{"formula": "α-cristobalite SiO2(101) with 4.9 single silanols per nm²", "case": "reaction B-O-H* + ZrCl4 → B-O-ZrCl3* + HCl (next cycle's ligand exchange; following O-H* + BCl3 → O-BCl2* + HCl and then O-BCl2* + H2O → O-BCl(OH)* + HCl and then O-BCl(OH)* + H2O → O-B(OH)2* + HCl; the grafted B is bonded to one O of the surface), 1.63 nm² cell", "xc": "r2SCAN+rVV10", "remark": "charges from the smooth valence density", "transition-state Bader charge of the reacting oxygen atom [e]": -1.46, "transition-state Bader charge of the reacting hydrogen atom [e]": 0.49, "transition-state Bader charge of the reacting zirconium atom [e]": 2.50, "transition-state Bader charge of the reacting chlorine atom [e]": -0.51}